Simulation summary

compound, symmetry, case, method, remark, result
cubic C, "Fd-3m, No. 227", "Na at an interstitial site (Na_i), in the lowest form on its migration path", PBEsol, the same calculation in r2SCAN missed its lab check, isotropic elastic dipole in charge state +1 with the Fermi level at the VBM (positive for lattice expansion) 38.8 eV
Ge(100)-2×1 with the dangling bond of every dimer atom saturated by one Cl, -, "etch step (*Ge)2(*GeCl)GeCl + HF(g) → (*Ge)2(*GeCl)GeF + HCl(g) (HF replacing Cl), 1.28 nm² cell", RPBE//r²SCAN+rVV10, not checked against measurements, adsorption energy E_ads before reaction (negative = exothermic) 0.22 eV; ΔE_rxn with reactants and products at infinite separation 0.20 eV; energy of the adsorbed products relative to the separated reactants 0.77 eV; E_des of the gaseous product -0.57 eV
solid Ni(C7H14NS2)2 (C7H14NS2 has SMILES CCCN(CCC)C(=S)[S-]), -, "molecular crystal, space group P-1, 2 formula units per primitive cell, an ordered model of a disordered crystal", PBE0-D4//rev-vdW-DF2, "the same calculation in rev-vdW-DF2 missed its lab check on differences between like compounds; melting and decomposition are ignored; this method overstates metal-organics' vapor pressures, on average over tenfold; a very soft mode may overstate the entropy and pressure", vapour pressure at 25 °C expressed as log₁₀(p/Pa) -8.1; vapour pressure at 200 °C expressed as log₁₀(p/Pa) 2.3; vapour pressure at 250 °C expressed as log₁₀(p/Pa) 4.0; vapour pressure at 300 °C expressed as log₁₀(p/Pa) 5.3; sublimation temperature at 1 Torr vapor pressure 469 K
CoCl2/Al(N(CH3)2)3/H2 thermal ALD process for CoAl on Al/Co-terminated CoAl(110), -, "doses: 10 Pa for 2 s then 100 Pa for 10 s then 100 Pa for 10 s, with 5 s purges", a mean-field microkinetic model on optB88-vdW//rev-vdW-DF2 (worse than guessing on published processes), "this model missed its lab check; growth from the precursor alone may be false; unlimited, CVD-like growth from an endless supply of gas, with solid C favoured; the amount may depend on the film's assumed reach", net Al atom uptake per ALD cycle at 300 °C 36 atoms/nm²; net Co atom uptake per ALD cycle at 300 °C 35 atoms/nm²
amorphous Al2O3 with 7.2 OH/nm², -, "MoO2Cl2 adsorbed on a full inhibitor layer of butyl(dimethylamino)dimethylsilane (bound by SiMe2(nBu)(NMe2) + H* → SiC6H15* + C2H7N; 2.7 per nm²), 1.11 nm² cell", rev-vdW-DF2//r²SCAN+rVV10, not checked against measurements; one patch of a glass that a learned potential made; the slab has a lower form, non-dissociative adsorption energy (negative if bound) -0.37 eV
pristine Rh(111), -, "surface Rh atom (bonded to H and 9 Rh; level with the adsorbate-free surface's top heavy atom; one of 4 alike) beside reacted PH3 (split into HP (on Rh) and 2 × H (on Rh)), coverage 1.01 per nm²", r²SCAN on r²SCAN+rVV10 geometries, other products may be lower, "net Bader charge of the rhodium atom in the ground state -0.01 e; Bader charge on Rh in the core-hole state, including the charge of the hole -0.12 e"
gaseous SiF2I2, -, name: difluorodiiodosilane, ωB97M-V//ωB97X-D3(BJ), not checked against measurements, electron affinity E(optimized neutral) − E(optimized anion) 1.36 eV; anion vertical electron detachment energy (VEDE) 2.75 eV
cubic Al, "Fm-3m, No. 225", "defect pair of interstitial nitrogen and off-center fluorine substituting for aluminum, 108-site supercell", r²SCAN, "not checked against measurements; may include binding to the vacancy beside F; the interaction reaches far, so further shells and periodic images may matter", binding energy of the lowest-energy configuration found (positive = attractive) 0.383 eV
the gas-phase dissociation InFBr2⁺ → InBr2 + F⁺, -, -, ωB97M-V//ωB97X-D3(BJ), not checked against measurements, E_diss at 0 K 11.28 eV
monoclinic HfO2(-111) hydroxylated to 2.3 bridged and 2.3 terminal OH groups/nm², -, "O atom (bonded to C, and to Hf of the surface; one of 2 alike) of intact adsorbed tricarbonyl(2,3-dimethylbutadiene)ruthenium, coverage 0.76 per nm²", r²SCAN+rVV10, -, d_O-C 1.16 Å; r(O_ads–Hf_surf) 2.53 Å; height above the topmost non-hydrogen atom of the adsorbate-free surface 0.8 Å
"Si(110), with one H on each top Si atom, after adsorbing 1.6 H per nm²", -, 1.25 nm² cell, r²SCAN+rVV10, "a rebuilt layer, which a real surface needn't reach; from a provisional projection", "⟨ICOHP⟩ of intact Si–Si back bonds, before modification, surface Si sites taking up 1 added H -5.55 eV; ⟨ICOHP⟩ of intact Si–Si backbonds, after modification, surface Si with 1 added H -5.57 eV"
Si-O bond breaking by HF2⁻(aq) in SiO2 modeled as a Si(OH)F2-OSiH3 cluster, -, "no further explicit waters, etchant at 1 mol/L, associative path", r²SCAN-D4/SMD//B3LYP-D4, "this method missed its lab check; the change with temperature is unreliable; with so few waters the separated reactants lie too high, so the etchant seems too reactive", "log₁₀(k_TST/s⁻¹) per bond (80 °C, [etchant] = 1 M) 6.8"
pristine Cu(111), -, "surface Cu atom (bonded to 9 Cu, and to Si of the adsorbate; level with the adsorbate-free surface's top heavy atom; Cu-Cu 2.49 to 2.60 Å, Cu-adsorbate Si 2.27 Å) beside reacted SiH3Cl (split into ClH2Si (on Cu) and H (on Cu)), coverage 1.14 per nm²", r²SCAN on r²SCAN+rVV10 geometries, other products may be lower, "net Bader charge of the copper atom in the ground state -0.16 e; Bader charge on Cu in the core-hole state, including the charge of the hole 0.37 e"
bare TiN(100), -, "bis(ethylcyclopentadienyl)ruthenium adsorbed on a full inhibitor layer of benzenethiol (bound by PhSH → C6H5S* + ½ H2; 2.8 per nm²), less one molecule per cell,, 1.78 nm² cell, gas at 10 Pa", transition-state theory on r²SCAN+rVV10, not checked against measurements; its electronic state is in doubt; with estimated vibrations, "log10 of the equilibrium fractional coverage of the molecular (non-dissociated) precursor state at 250 °C, ignoring its reactions -6.4"
CH3CH2CH adsorbed on Ru/Si-terminated CsCl-type RuSi(110), -, -, r²SCAN+rVV10//rev-vdW-DF2, the same calculation in rev-vdW-DF2 missed its lab check, formation energy ΔE_f with respect to gaseous CH4 and H2 2.55 eV
HfO2/Si(001) interface, -, added Cl atom (bonded to 1 Si at 2.08 Å; 1.3 Å into the amorphous HfO2 from the interface) at a Si dangling bond (backed by three Si) with added Cl (charge 0; 0.3 Å into the amorphous HfO2 from the interface) in a stack, PBEsol ΔSCF on HSE06 geometries, atoms' shifts narrowly missed their lab check; one small model of the interface, "XPS binding energy of Cl 2p3/2 from the silicon valence-band edge, calibrated to a single measured peak 198.76 eV"
gas-phase reaction vtms → Si(CH2)(CH3)(CHCH2) + CH4, -, "vtms: vinyltrimethylsilane, SiC5H12", RPBE//PBE0-D3(BJ), the same calculation in ωB97M-V missed its lab check on main-group barriers, ΔH‡ at 298 K for one step 338.6 kJ mol⁻¹
Cu2O(100) with 5.6 bridging OH/nm² (model of native copper oxide), -, "reaction [C2H5O]* + Hf(NMe2)4 → NMe2* + [C2H5O]Hf(NMe2)3 (Hf(NMe2)4 = tetrakis(dimethylamido)hafnium) at a full inhibitor layer of ethanol (bound by EtOH + OH* → C2H5O* + H2O; 5.6 per nm²), less one molecule per cell,, 1.43 nm² cell", r²SCAN+rVV10, "not checked against measurements; from a constrained structure, not a true saddle", "ΔE‡ relative to the separated reactants 1.54 eV; E_TS − E_IS, with the adsorbed state as initial state (IS) 2.22 eV"
CaMgSi2O6 (amorphous), -, "reaction Si-O + H2O → Si-OH + H-O of one molecule with one Si-O bond, at one 1.91 Å bond picked for a low product, with the attacked Si bonded to 5 O, and the leaving O to 2 Si and 1 Mg at angles of 93° and 138° to the bond, at the transition state", r²SCAN+rVV10, a learned potential made the glass; other bonds change too; the highest of 2 saddles, q_Bader(attacked Si) 3.23 e; q_Bader(leaving O) -1.55 e; Bader charge on the O atom of the molecule -1.37 e; AIM charge on the hydrogen atom being transferred 0.63 e
monoclinic indium gallium zinc oxide (InGaZnO4), "P2/m, No. 10", "Mn-on-Ga substitution (MnGa), with its cations ordered, net spin 3 μB at charge +1 and 4 μB at charge 0", HISS + one-dimensional multiphonon theory with HSE06 coupling, "other routes probably dominate; such values missed their lab check badly, and real capture can be far faster", "σ_n(T = 300 K) for direct multiphonon capture of an electron at a defect of charge +1 7.6e-19 cm²; hole trapping cross-section at room temperature, direct multiphonon mechanism, trap charge 0 before capture 1.8e-17 cm²"
CuAl2, I4/mcm, "Sn migration by the vacancy mechanism, on Al's site, paired with a vacancy of Al", PBEsol on r²SCAN geometries, not checked against measurements; an upper bound; activation energies built on it missed their lab check, "in-plane migration barrier, (110) plane 0.75 eV; E_m (3D), upper bound 1.09 eV; highest transition-state energy among the impurity hops, referenced to the ground-state impurity–vacancy complex 0.63 eV"
the reaction CH2CN* → CHCN* + H* on Si-terminated CoSi2(111), -, -, RPBE//rev-vdW-DF2, -, activation energy from the adsorbed reactant 0.88 eV
gas-phase dissociative electron attachment e⁻ + Mo(allyl)3 → Mo(allyl)2⁻ + allyl, -, -, ωB97M-V//ωB97X-D3(BJ), not checked against measurements; a ground state's spin is unsure, thermochemical onset at 0 K 1.85 eV
the gas-phase dissociation CFClBrI → CFBrI + Cl, -, -, ωB97M-V//ωB97X-D3(BJ), not checked against measurements, BDE(0 K) 3.20 eV
the reaction C2H2* → 2 CH* on Al-terminated γ-TiAl(110), -, -, RPBE//rev-vdW-DF2, -, activation energy from the adsorbed reactant 0.37 eV; E_TS − E(gas-phase reactant) -1.52 eV
solid Al(C4H14BN2)2H (C4H14BN2 has SMILES CN(C)[BH2-]N(C)C), -, "molecular crystal, space group Pnn2, 2 formula units per primitive cell, an ordered model of a disordered crystal", rev-vdW-DF2, "this method missed its lab check on differences between like compounds; melting and decomposition are ignored; this method overstates metal-organics' vapor pressures, on average over tenfold; this functional's sublimation energies depend on the pseudopotentials", vapour pressure at 25 °C expressed as log₁₀(p/Pa) -3.5; vapour pressure at 100 °C expressed as log₁₀(p/Pa) 0.2; vapour pressure at 150 °C expressed as log₁₀(p/Pa) 2.0; vapour pressure at 200 °C expressed as log₁₀(p/Pa) 3.3; sublimation temperature at 1 Torr vapor pressure 429 K
Si3Ge (P-4m2) with Bi on 2.08% of the Ge sites (2.5×10²⁰ cm⁻³), -, "ordered alloy, periodic array of neutral dopants, at the undoped r2SCAN lattice", r²SCAN, not checked against measurements, spin-orbit-induced change in the band-filling energy E_F − E_c of the undoped host at equivalent rigid-band electron doping 0.000 eV
ZrCp(NMe2)3 adsorbed on bare rutile TiO2(110), -, "coverage 0.87 per nm², intact", ωB97M-V//r²SCAN+rVV10, "not checked against measurements; depends on the slab's thickness; at best metastable, as a reacted form is lower in r2SCAN+rVV10", adsorbate binding energy E_b (more negative = stronger binding) -1.68 eV
reaction Ir(EtCp)(cod)* → Ir(EtCp)* + cod* on Ir(111) precovered with 5.0 O per nm², -, "1.61 nm² cell, cod: 1,5-cyclooctadiene", optB88-vdW//rev-vdW-DF2, "the same calculation in rev-vdW-DF2 missed its lab check on clean surfaces' barriers; the barrier may be too high, as the path starts above the reactants' lowest state; DFT didn't follow the whole path", activation energy from the adsorbed reactant 1.73 eV
"Cr/1H-WS2 monolayer with one upper-face S monovacancy (one Cr atom, no substrate)", -, -, rev-vdW-DF2 on r²SCAN+rVV10 geometries, the same calculation in r2SCAN+rVV10 missed its lab check, "maximum binding energy over all sites, relative to the free atom (positive = bound) 2.70 eV; ΔE_TS for atom permeation, referenced to the gas-phase atom 1.04 eV; energy change from an adatom on the pristine sheet to the most stable site -1.63 eV; energy relative to an adatom on the pristine sheet at the transition state for passing through 2.11 eV"
aqueous cleavage of the B-N bond of B(NH2)(OH)-NHB(NH2)2 (a cluster model of boron nitride) by OH⁻, -, "3 further explicit waters, etchant at 1 mol/L, associative path", LC-ωPBE-D3(BJ)/SMD//B3LYP-D4, this method missed its lab check, "complexation free energy at 25 °C (reactant complex minus separated reactants) 30.0 kJ mol⁻¹; relative Gibbs energy of TS1 (B-O formation, 25 °C, separated reactants taken as zero) 90.2 kJ mol⁻¹; free-energy difference at 25 °C (first intermediate, an adduct, minus separated reactants) 45.9 kJ mol⁻¹; ΔG(separated reactants → TS2) at 25 °C (H transfer) 60.5 kJ mol⁻¹; ΔG(separated reactants → adduct Int2) at 25 °C 51.8 kJ mol⁻¹; TS3 free energy vs. free reactants (B-N bond rupture, 25 °C) 57.7 kJ mol⁻¹"
gas-phase reaction GeH4 + NH3 → GeH3(NH2) + H2, -, -, CCSD(T)//PBE0-D3(BJ), not checked against measurements; the barrier from the reactants' complex may be much higher, "enthalpy of activation at 298 K (one step, relative to separated reactants) 221.3 kJ mol⁻¹"